## PtPd2 in Cmcm
PET-OMat-S (machine-learned potential) results
wavenumber of the lowest-lying optical phonon at the Brillouin zone centre (negative if imaginary): 100.9 cm-1

## MgBeSe2 in P-4m2
DFT (PBEsol) results
ΘD (elastic): 312.8 K

## Ba4Po3S in Pm-3m, #221
r2SCAN+D3(BJ)-ATM results
remark: without LO-TO splitting
maximum zone-center phonon frequency (no LO-TO splitting): 112 cm-1

## LaRuC2 in Amm2
DFT-LDA results
calculated E_gap: 0.00 eV

## NbRuCu2 in P4/mmm, on the lattice of NbRuIr2
DFT-LDA results
mean density of states in a window of roughly ±0.2 eV centred on EF: 0.702 states/eV per atom
average vF: 3.479 10⁵ m/s

## InAl5N4As2 in R3, +1.6% biaxial strain in the (0001) plane
DFT (r2SCAN) results
E(ε) − E(0): 6.553 meV atom⁻¹
half-trace of the in-plane stress tensor (compression negative): 4.074 GPa

## Sr2AuAs in R-3m, #166
DFT (PBEsol) results
bulk modulus: 30 GPa

## TaIrRhZn in I-4m2, #119
hybrid DFT (HSE06) results
wavenumber of the lowest-lying optical phonon at the Brillouin zone centre (negative if imaginary): 135.0 cm-1

## zinc-blende BeSe in F-43m, -0.5% biaxial strain in the (001) plane
DFT-LDA results
volume per atom: 16.3 Å³/atom

## K2PbBi2 in Ibam, #72
DFT (r2SCAN) results
mean density of states in a window of roughly ±0.4 eV centred on EF: 0.449 states/eV per atom
highest Gamma-point phonon wavenumber of the calculated cell: 130.4 cm-1

## TiTaCSi in Pmm2, #25
hybrid DFT (HSE06) results
volume per atom: 13.8 Å³/atom

## SrPtP2 in P2/m, #10
HISS results
wavenumber of the lowest-lying optical phonon at the Brillouin zone centre (negative if imaginary): 88.87 cm-1

## LuBiV2O8 in I-4m2, #119
DFT-LDA results
directionally averaged hole effective mass (harmonic mean): 1.243 m0
shear modulus (VRH average): 47.86 GPa
Hill Young's modulus EH: 129.5 GPa
highest Gamma-point phonon wavenumber of the calculated cell: 883.7 cm-1
Poisson's ratio νH in the Hill approximation: 0.352
longitudinal acoustic velocity (polycrystalline average): 5.657 km s⁻¹

## Au2HgSnTe4 in I-42m, #121
DFT (PBEsol) results
elastic stiffness constant C33: 59.48 GPa
elastic stiffness constant C44: 20.59 GPa
Poisson's ratio νH in the Hill approximation: 0.375
longitudinal acoustic velocity (polycrystalline average): 2.977 km s⁻¹
transverse acoustic velocity vT in polycrystalline form: 1.331 km s⁻¹
ΘD (elastic): 140.0 K

## Mg3Ti2Ru in P4/mmm
hybrid DFT (HSE06) results
remark: doubtful: it includes the strain energy of another functional's geometry
enthalpy of formation: -0.15 eV per atom

## ZnBi2SnO6 in R3, #146
DFT (PBEsol) results
wavenumber of the lowest-lying optical phonon at the Brillouin zone centre (negative if imaginary): 84.15 cm-1
average ε∞: 6.103
long-wavelength refractive index n∞ averaged over polarisation directions: 2.470
extraordinary minus ordinary refractive index: -0.095

## WSiC2 in P63mc
DFT (r2SCAN) results
crystallographic density Dx: 8.417 g/cc
mean NN distance: 1.931 Å
a-axis length: 3.098 Å
unit cell dimension c: 11.20 Å
W-site bond length averaged over the 4 nearest neighbours: 2.053 Å

## MnFeIr2 in I-4m2
WC results
mean density of states in a window of roughly ±0.2 eV centred on EF: 1.141 states/eV per atom
average vF: 2.974 10⁵ m/s
spin polarization near EF: -2.96 %
maximum local spin moment: 2.478 Bohr magnetons

## Ti4Pt4Si3Ge in P-43m, #215
DFT-LDA results
directionally averaged hole effective mass (harmonic mean): 0.739 m0
shear modulus (VRH average): 73.19 GPa
Hill Young's modulus EH: 194.1 GPa
highest Gamma-point phonon wavenumber of the calculated cell: 368.2 cm-1
ΔH_mix relative to TiPtGe (F-43m) and TiPtSi (F-43m): -0.890 meV atom⁻¹
Poisson's ratio νH in the Hill approximation: 0.326

## Cs2KLa3Te3Se3 in P1, #1
PET-MAD-S 1.6 (machine-learned potential) results
transverse acoustic velocity vT in polycrystalline form: 1.885 km s⁻¹
ΘD (elastic): 184.7 K

## calcium thioaluminate in R-3m, #166
vdW-DF3-opt2 results
wavenumber of the lowest-lying optical phonon at the Brillouin zone centre (negative if imaginary): 56.14 cm-1

## SnHg3Se2Te2 in Fmm2
DFT-LDA results
remark: without LO-TO splitting
maximum zone-center phonon frequency (no LO-TO splitting): 142 cm-1

## YIr2Al3 in P6/mmm, #191
DFT (r2SCAN) results
mean density of states in a window of roughly ±0.2 eV centred on EF: 0.523 states/eV per atom
Drude plasma energy ħω_p averaged over directions: 5.142 eV
unscreened plasma frequency along c: 7.018 eV
mean ρ0 × λ over crystal directions: 12.03 10⁻¹⁶ Ω m²
product of resistivity and electron mean free path in the ab plane: 15.99 10⁻¹⁶ Ω m²
c-axis resistivity scaling figure of merit (ρ0λ): 8.048 10⁻¹⁶ Ω m²

## Mg2Si2PSb3 in C2
DFT (r2SCAN) results
mean Si–neighbor distance (4 nearest neighbors): 2.506 Å

## GaAlB3N5 in R3m
MS0 results
calculated minimum direct band gap: 3.742 eV

## magnesium orthosilicate in Fd-3m, #227
HSE06+BSE results
BSE refractive index at 589 nm: 1.766
expt.: Mg2SiO4 (forsterite): refractive index = 1.67 (at 589 nm, single value for birefringent crystal)

## 2H delafossite cuprous aluminate, under biaxial strain of -1.2% in the (11-20) plane
M11-L results
calculated E_gap: 2.34 eV

## MnIr2Ga in P4/mmm, #123
DFT (PBEsol) results
mean density of states in a window of roughly ±0.2 eV centred on EF: 0.449 states/eV per atom
spin polarization near EF: 96.27 %
maximum local spin moment: 3.417 Bohr magnetons

## InAl2P2N in P3m1
OFR2 results
enthalpy of formation: -0.53 eV per atom

## Ti2CO in R3m
DFT (r2SCAN) results
enthalpy of formation: -1.94 eV per atom

## LiHfPdAl in F-43m
WC results
average electron effective mass: 0.99 m0

## W3TeSe8 in R-3m
rVV10 results
enthalpy of formation: 0.02 eV per atom